Q: What does r2SCAN meta-GGA give for HfCuAg2 (P4/nmm)?
A: The net magnetization is 0.0 Bohr magnetons per atom.

Q: What does r2SCAN meta-GGA give for CaMn3Ge (#51)?
A: The E_form is -0.3 eV/atom.

Q: What does r2SCAN meta-GGA give for Cu2IrO4 (#2)?
A: The ρ_calc is 8.80 g/cm³, the ΔE vs. competing phases is 83 meV/atom, the cohesive energy Ec is 4.52 eV/atom and the D(EF) is 0.23 per eV per atom.

Task: estimate the r2SCAN+U result for ilmenite-type MnVO3 (#2).
Answer: ρ_calc 4.82 g/cm³ and ΔE vs. competing phases 13 meV/atom

Task: estimate the HSE06 hybrid DFT result for Al2V2BO8 (P21) (remark: the magnetic order is undecided).
Answer: largest atomic magnetic moment 1.40 Bohr magnetons, spontaneous magnetization 0.30 T and energy of the lowest non-ferromagnetic order relative to the ferromagnetic state 0.0 meV per magnetic atom

Q: What does HSE06 hybrid DFT give for Cs2AuBi (Cmcm)?
A: The computed minimum direct band gap is 0.97 eV.

Q: What does r2SCAN meta-GGA give for Zn4HfN4 (#55) (NSP calculation)?
A: The E_form is -0.5 eV/atom.

Task: estimate the LDA+U result for Cu4FeTiO6 (#8).
Answer: spin-spiral rotation angle per unit length (generalized Bloch theorem) 423 ° per nm

In the lab, Fe2O3 (R-3c) shows a formation enthalpy of -822 kJ/mol (hematite).
Q: What does r2SCAN+U give for hematite (Fe2O3)?
A: The E_form is -1.7 eV/atom.

Task: estimate the DFT (PBEsol) result for NaSrAuHgAs2 (#51).
Answer: shear modulus 22 GPa and Young's modulus (Y) 57 GPa

Task: estimate the r2SCAN meta-GGA result for MgBe2H6 (#14).
Answer: shear modulus 19 GPa and Young's modulus (Y) 42 GPa

Task: estimate the r2SCAN meta-GGA result for the (01-11) facet of FeIr2 (#164).
Answer: γ_surf 2.3 J m⁻²